Relaxed structures from a DFT study of these cases:
- the sublimation Ag3(C5HF6N2)3(s) → Ag3(C5HF6N2)3(g) (C5HF6N2 has SMILES FC(F)(F)c1cc(C(F)(F)F)[n-]n1); molecular crystal, an ordered model of a disordered crystal
- the sublimation 1/3 Ag3(C5HF6N2)3(s) → AgC5F6HN2(g) (C5HF6N2 has SMILES FC(F)(F)c1cc(C(F)(F)F)[n-]n1); molecular crystal, an ordered model of a disordered crystal
- gaseous Ag3(C5HF6N2)3 in the saturated vapor over solid Ag3(C5HF6N2)3 (C5HF6N2 has SMILES FC(F)(F)c1cc(C(F)(F)F)[n-]n1); molecular crystal, an ordered model of a disordered crystal
- gaseous AgC5F6HN2 in the saturated vapor over solid Ag3(C5HF6N2)3 (C5HF6N2 has SMILES FC(F)(F)c1cc(C(F)(F)F)[n-]n1); molecular crystal, an ordered model of a disordered crystal
- gaseous Ag3(C5HF6N2)3 (C5HF6N2 has SMILES FC(F)(F)c1cc(C(F)(F)F)[n-]n1); an ordered model of a disordered crystal
- gaseous AgC5F6HN2, the monomer of Ag3(C5HF6N2)3 (C5HF6N2 has SMILES FC(F)(F)c1cc(C(F)(F)F)[n-]n1); an ordered model of a disordered crystal

They can include metastable forms, forms that only their symmetry keeps from distorting, and reference structures, such as a clean host or a free molecule. Many lattices were held, and may come from another functional.

The crystal (Ag3(C5HF6N2)3), relaxed in rev-vdW-DF2 with the lattice free:
{"group": "P-1", "cell": {"a": 10.096, "b": 10.447, "c": 11.731, "alpha": 74.2, "beta": 74.66, "gamma": 78.64}, "sites": [["Ag", "2i", 0.1422, 0.6097, 0.0062], ["Ag", "2i", 0.3324, 0.3307, 0.1382], ["Ag", "2i", 0.4648, 0.4982, 0.838], ["C", "2i", 0.0173, 0.8873, 0.8069], ["C", "2i", 0.0613, 0.4722, 0.7414], ["C", "2i", 0.0645, 0.5655, 0.6306], ["C", "2i", 0.0658, 0.3573, 0.3521], ["C", "2i", 0.1204, 0.2422, 0.4424], ["C", "2i", 0.1505, 0.8116, 0.7555], ["C", "2i", 0.172, 0.3629, 0.7783], ["C", "2i", 0.2294, 0.8343, 0.6368], ["C", "2i", 0.2417, 0.7322, 0.2586], ["C", "2i", 0.3085, 0.8914, 0.048], ["C", "2i", 0.324, 0.7684, 0.1312], ["C", "2i", 0.3464, 0.7387, 0.6445], ["C", "2i", 0.4163, 0.8768, 0.9482], ["C", "2i", 0.4513, 0.9786, 0.8317], ["C", "2i", 0.4653, 0.7115, 0.5435], ["F", "2i", 0.0258, 0.1543, 0.4973], ["F", "2i", 0.0353, 0.9747, 0.8683], ["F", "2i", 0.0502, 0.0406, 0.2809], ["F", "2i", 0.0721, 0.1961, 0.1102], ["F", "2i", 0.1031, 0.756, 0.2632], ["F", "2i", 0.1393, 0.2376, 0.797], ["F", "2i", 0.149, 0.2833, 0.5333], ["F", "2i", 0.1987, 0.3684, 0.8867], ["F", "2i", 0.2391, 0.1711, 0.3911], ["F", "2i", 0.2648, 0.8055, 0.33], ["F", "2i", 0.2717, 0.5996, 0.3133], ["F", "2i", 0.2929, 0.3738, 0.6932], ["F", "2i", 0.3852, 0.9705, 0.7468], ["F", "2i", 0.4099, 0.0354, 0.2196], ["F", "2i", 0.4137, 0.1055, 0.8501], ["F", "2i", 0.4198, 0.3557, 0.4145], ["F", "2i", 0.4348, 0.6335, 0.4796], ["F", "2i", 0.4993, 0.173, 0.537], ["H", "2i", 0.1487, 0.5755, 0.5503], ["H", "2i", 0.206, 0.909, 0.5575], ["H", "2i", 0.2321, 0.9787, 0.0583], ["N", "2i", 0.0625, 0.5076, 0.1811], ["N", "2i", 0.1412, 0.4022, 0.2387], ["N", "2i", 0.2161, 0.7097, 0.8286], ["N", "2i", 0.3374, 0.6642, 0.7598], ["N", "2i", 0.4333, 0.686, 0.0834], ["N", "2i", 0.4903, 0.7531, 0.9698]]}

A free molecule (3 Ag, 15 C, 18 F, 3 H and 6 N atoms), relaxed in rev-vdW-DF2:
45
pbc="F F F"
H -2.082 -2.077 -5.238
H -2.008 5.229 2.164
H 4.108 -3.132 3.065
F -2.385 1.771 -4.127
F -4.03 0.686 -3.17
F -3.527 0.277 -5.275
F -3.546 5.275 -0.118
F -3.983 3.181 -0.644
F -2.372 4.248 -1.674
F -0.448 -4.504 -2.613
F 1.28 -3.463 -3.468
F -0.339 -4.169 -4.786
F 1.395 3.647 3.399
F -0.146 2.497 4.45
F -0.335 4.686 4.28
F 3.686 -3.733 -0.73
F 3.773 -5.008 1.06
F 1.857 -4.678 0.02
F 3.984 -1.012 4.832
F 3.336 0.775 3.719
F 1.866 -0.411 4.827
Ag -1.366 1.042 -1.017
Ag 0.655 -1.759 -0.714
Ag 0.682 0.683 1.741
C -1.712 -1.708 -4.289
C -1.649 4.284 1.775
C 3.364 -2.572 2.511
C -2.045 -0.523 -3.636
C -2.011 3.646 0.59
C -0.789 -2.304 -3.432
C -0.715 3.419 2.34
C 2.769 -2.898 1.293
C 2.773 -1.356 2.849
N -1.366 -0.423 -2.471
N -1.337 2.481 0.462
N -0.588 -1.526 -2.345
N -0.534 2.341 1.545
N 1.886 -1.94 0.934
N 1.888 -0.986 1.897
C -2.994 0.548 -4.054
C -2.976 4.088 -0.457
C -0.077 -3.606 -3.577
C 0.046 3.564 3.614
C 3.021 -4.077 0.415
C 2.992 -0.506 4.054

A free molecule (3 Ag, 15 C, 18 F, 3 H and 6 N atoms), relaxed in rev-vdW-DF2:
45
pbc="F F F"
H -2.147 -2.138 -5.186
H -1.917 5.297 2.09
H 4.057 -3.168 3.097
F -2.57 1.723 -4.003
F -4.163 0.498 -3.129
F -3.595 0.21 -5.236
F -3.504 5.296 -0.161
F -3.879 3.203 -0.74
F -2.274 4.335 -1.713
F -0.128 -4.393 -2.49
F 1.301 -3.365 -3.795
F -0.5 -4.288 -4.66
F -0.306 2.672 4.501
F -0.125 4.834 4.133
F 1.435 3.451 3.421
F 1.809 -4.884 0.397
F 3.243 -3.776 -0.836
F 3.943 -4.891 0.931
F 1.839 -0.178 4.7
F 3.802 -1.145 4.961
F 3.612 0.671 3.732
Ag -1.355 1.048 -1.024
Ag 0.667 -1.74 -0.715
Ag 0.709 0.707 1.736
C -1.756 -1.749 -4.253
C -1.573 4.34 1.716
C 3.33 -2.593 2.536
C -2.097 -0.566 -3.602
C -1.946 3.688 0.543
C -0.794 -2.316 -3.419
C -0.651 3.47 2.295
C 2.744 -2.905 1.31
C 2.759 -1.366 2.868
N -1.385 -0.438 -2.46
N -1.291 2.51 0.433
N -0.577 -1.521 -2.347
N -0.489 2.375 1.518
N 1.883 -1.929 0.942
N 1.893 -0.977 1.906
C -3.102 0.463 -3.994
C -2.899 4.131 -0.513
C -0.034 -3.587 -3.592
C 0.086 3.609 3.583
C 2.937 -4.111 0.455
C 3.004 -0.509 4.063

A free molecule (1 Ag, 5 C, 6 F, 1 H and 2 N atoms), relaxed in rev-vdW-DF2:
15
pbc="F F F"
H 1.349 -1.312 -0.449
F 2.11 2.54 -1.155
F 0.859 1.87 -2.822
F 2.481 0.579 -2.082
F -0.214 -2.82 1.346
F -2.273 -2.088 1.061
F -1.096 -1.382 2.765
Ag -2.824 1.178 1.601
N -0.484 1.459 -0.233
C 0.625 -0.534 -0.233
C 0.567 0.779 -0.729
C -0.479 -0.6 0.608
N -1.116 0.606 0.582
C 1.493 1.441 -1.689
C -0.997 -1.716 1.43

A free molecule (1 Ag, 5 C, 6 F, 1 H and 2 N atoms), relaxed in rev-vdW-DF2:
15
pbc="F F F"
H 1.465 1.233 -0.231
F -2.13 2.644 -0.727
F -1.846 1.513 -2.581
F -0.206 2.749 -1.786
F 2.663 -0.658 1.504
F 1.977 -2.517 0.55
F 1.1 -1.894 2.457
Ag -1.551 -2.858 1.182
N -1.501 -0.277 -0.325
C 0.604 0.58 -0.134
C -0.691 0.75 -0.647
C 0.521 -0.637 0.53
N -0.747 -1.121 0.392
C -1.219 1.9 -1.432
C 1.561 -1.406 1.248

A free molecule (1 Ag, 5 C, 6 F, 1 H and 2 N atoms), relaxed in rev-vdW-DF2:
15
pbc="F F F"
H 1.146 0.699 1.386
F -0.896 -2.691 1.608
F -2.437 -1.159 1.87
F -0.51 -0.97 2.928
F 2.429 2.14 -0.55
F 0.876 2.724 -1.995
F 2.238 1.075 -2.468
Ag -2.576 -1.916 -1.283
N -1.005 -0.726 -0.653
C 0.533 0.345 0.566
C -0.512 -0.57 0.61
C 0.595 0.689 -0.793
N -0.335 0.042 -1.522
C -1.072 -1.331 1.748
C 1.525 1.647 -1.452
